{"compound": "Bi2Sb2S3Te3", "space_group": "#6", "method": "rVV10", "lowest Γ-point phonon frequency excluding acoustic modes (imaginary reported as negative) [cm⁻¹]": 26.25}